At the r²SCAN+SOC level, the (11-20) surface of BaRh2In (R-3m) (9.2 Å film) shows a workfunction of 3.31 eV.
According to LDA, a free-standing 2D crystal of PtNb2S6 (No. 12) (2 layers) has a workfunction of 5.87 eV.
At the r²SCAN-L level, a (010) slab of Co4Al5Si (No. 12) (5.9 Å film) shows a workfunction of 4.65 eV.
According to rVV10, a free-standing 2D crystal of ZrSnTe4 (No. 10) (1 layer) has a workfunction of 5.39 eV.
According to HSE06, the (110) surface of MgCo5Ga4 (P4/mmm) (8.1 Å film) (remark: doubtful) has a workfunction of 4.17 eV.
At the GGA-PBEsol level, a film, in (100) orientation, of SrIn2Bi (about 10 Å thick (on the ordered crystal's own axes), with Al for the outermost In) shows a workfunction of 3.97 eV.
According to GGA-PBEsol, the (100) surface of Fe7Si (I4/mmm) (9.8 Å film) has a workfunction of 5.02 eV.
According to HISS, a (001) slab of LaIrGe2 (No. 63) (8.7 Å film) has a workfunction of 4.18 eV.
At the MS0 level, a (001) slab of Ca2ScO3 (No. 71) (4.9 Å film) shows a workfunction of 3.14 eV.
According to HSE06, a (100) slab of LaNiAs2 (No. 129) (5.9 Å film) has a workfunction of 3.66 eV.
According to GGA-PBEsol, the (001) surface of PtPd2Cu (Cmcm) (7.6 Å film) has a workfunction of 5.35 eV.
According to r²SCAN+rVV10, the (110) surface of MnCoCdSi (P4mm) (5.8 Å film) has a workfunction of 4.57 eV.
According to r²SCAN, a (10-10) slab of V2Mo3Cr4 (No. 164) (14.5 Å film) has a workfunction of 4.06 eV.
According to GGA-PBEsol, the (110) surface of PdAuIn2 (P4/mmm) (9.4 Å film) (remark: doubtful: the k-mesh, or the interpolation on it, may be too coarse) has a workfunction of 4.46 eV.
At the GGA-PBEsol level, a (001) slab of NbAu2 (No. 63) (7.2 Å film) shows a workfunction of 4.95 eV.
At the r²SCAN level, a (101) slab of Ca5Ga (No. 123) (10.9 Å film) shows a workfunction of 2.79 eV.